When the reaction Si2H6(g) → Si2H5* + H* (dissociative adsorption; Si2H5 goes to the Ge atom and H to the Si atom) at the two atoms of one dimer (bare Si and bare Ge) on clean Si(001)-(2×1) (A = 2.36 nm² per surface cell) is calculated with r²SCAN+rVV10, the zero-point energy correction to the activation energy from the adsorbed state is -0.03 eV, the difference in zero-point energy between the transition state and the separated reactants is 0.00 eV, the zero-point correction to E_ads before reaction is 0.03 eV and the ΔE_ZPE of the product state, referenced to the separated reactants is 0.04 eV. We ran r²SCAN+rVV10 on the etch step (*Ge)2(*GeH)GeH + H2O(g) → (*Ge)2(*GeH)Ge(OH) + H2(g) (H2O replacing H) on hydrogen-passivated Ge(100)-2×1 surface with one hydrogen atom on each dimer atom (simulation cell of 1.28 nm²) and found that its ZPE correction to the activation energy from the adsorbed state is -0.11 eV, its zero-point correction to the barrier measured from the separated reactants is -0.07 eV, its ΔZPE for reactant adsorption is 0.04 eV and its zero-point energy correction to the reaction energy from separated reactants to separated products is -0.15 eV. We ran r²SCAN+rVV10 on the etch step (*O)3SiH + HF(g) + NH3(g) → (*O)2SiHF + *OH + NH3(g) (HF breaking the Si-O back bond, with NH3 as the proton's relay) on α-cristobalite SiO2(101) with 4.9 Si-H per nm² (simulation cell of 1.63 nm²) (remark: the saddle covers only a later part of the step) and found that its ZPE correction to the activation energy from the adsorbed state is -0.02 eV and its zero-point correction to the barrier measured from the separated reactants is 0.13 eV. We ran r²SCAN+rVV10 on the reaction O-AlMe(OiPr)* → O-AlHMe* + Me2C=O (β-hydride elimination; following O-H* + AlMe2(OiPr) → O-AlMe(OiPr)* + CH4; the grafted Al is bonded to one O and one OH of the surface) on OH-terminated α-Al2O3(0001) with a bridging-OH coverage of 15.3 per nm² (A = 1.37 nm² per surface cell) and found that its zero-point energy difference between transition state and initial state is -0.18 eV and its change in the reaction energy on including ZPE, with the products fully separated is -0.14 eV.